First-principles data

amorphous In-Ga-Zn-O (In:Ga:Zn = 3:2:1), O atom (bonded to 1 In and 2 Ga; 3.55 Å from the defect) at interstitial H (charge +1; as a hydroxyl; nearest metals Ga at 2.2 Å, Ga at 2.4 Å, Zn at 2.5 Å, In at 3.0 Å and In at 3.0 Å) by r²SCAN (remark: not checked against measurements; a learned potential made the glass; without the cell's charged background, about 0.2 eV higher per unit of positive charge; with the core hole its sign may differ) => initial-state ΔBE(O 1s) vs. the O mean in the defect-free film 0.56 eV, initial-state O 1s core-level binding energy shift relative to the same atom in the defect-free structure 0.58 eV